Simulation summary

HgCl (space group I4/mmm), -2% biaxial strain in the (100) plane
functional: LDA
effective mass of electrons: 0.43 m_e

hexagonal CaLi2
functional: PET-OMat-S (machine-learned potential)
elastic stiffness coefficient c44: 2.97 GPa
VRH Poisson's ratio: 0.365
longitudinal acoustic velocity (polycrystalline average): 4.098 km s⁻¹
isotropic aggregate V_S: 1.892 km s⁻¹
θ_D^el: 209.8 K